Calculations on cubic GaH6K2Na in Fm-3m with BLYP (remark: doubtful: it includes the strain energy of another functional's geometry) yield a formation enthalpy of -0.2 eV per atom.
Calculations on Hf substituting for Ta (14-fold site) in Ta5Al3 in Fmmm (1 in 20) with HSE06 yield a substitutional energy of 0.4 eV.
With PBEsol, we obtain for monoclinic BaIrOS in P21/m (remark: doubtful: the cell and its end members may not have kept one structure) an enthalpy of mixing ΔH_mix from the Cmcm end members BaIrO2 and BaIrS2 of 47.28 meV/atom.
With PBEsol, we obtain for a neutral iron-site vacancy (V_Fe) (next to 6 Co and 6 Ni) in tetragonal Co4Fe3Ni5 in P-4m2 (48-atom cell) a mean outward relaxation of the nearest neighbours around the defect of -0.037 Å and a maximum atomic displacement in the host lattice of 0.056 Å.
With PBEsol, we obtain for an iron-on-nickel substitution (Fe_Ni) (site 4 of 4) in tetragonal Ni9SbSn2 in P4/mmm (1 in 36) a DOS within ~0.4 eV of EF of 0.661 states/eV per atom, a degree of spin polarisation around EF of -5.94 %, a net spin magnetization integrated over the cell of 1.384 μ_B and a highest spin magnetic moment among all atomic sites of 2.026 μ_B.
With PBEsol, we obtain for α-dicobalt silicide a DOS within ~0.4 eV of EF of 0.994 states/eV per atom, a degree of spin polarisation around EF of -3.66 % and a highest spin magnetic moment among all atomic sites of 0.287 μ_B.
Calculations on a copper-on-gold substitution (Cu_Au) (next to 12 Au) in tetragonal Au3Ni in P4/mmm (1 in 24) with HSE06 yield a substitutional energy of -0.1 eV.
With r2SCAN, we obtain for the (110) surface of Ta4NbMo5 in P4/mmm (9.0 Å film) a work function of 4.6 eV.